{"compound": "SnPbSi2Ge4", "space_group": "Fmm2", "system": "-3% biaxial strain in the (001) plane", "method": "LDA", "density of states within about 0.2 eV of the Fermi level [states/eV per atom]": 0.038, "energy relative to the unstrained cell [meV/atom]": 17.30, "mean in-plane stress, positive in tension [GPa]": -3.935}
{"compound": "rhombohedral FeKP3O9", "space_group": "R3, No. 146", "method": "r²SCAN", "magnetic moment [μB per atom]": 0.29}